Calculated properties

Compound, Space group, System, Theory, Remark, "Transverse orbital magnetoresistance Δρ/ρ (averaged over three axes, with field times mean free path at 100 T nm) [%]", "Transverse orbital magnetoresistance Δρ/ρ (averaged over three axes, with field times mean free path at 1000 T nm) [%]", "Longitudinal orbital magnetoresistance Δρ/ρ (averaged over three axes, with field times mean free path at 100 T nm) [%]", "Longitudinal orbital magnetoresistance Δρ/ρ (averaged over three axes, with field times mean free path at 1000 T nm) [%]"
orthorhombic LuRuGe, Pnma, "r2SCAN structure, axes b < a < c", r2SCAN + SOC + Boltzmann transport with a constant mean free path, not checked against measurements, 2.0, 51, 0.69, 16
MgAg2Zn, Fm-3m, r2SCAN structure, PBEsol + Boltzmann transport with a constant mean free path, not checked against measurements, 0.81, 22, 0.28, 9.9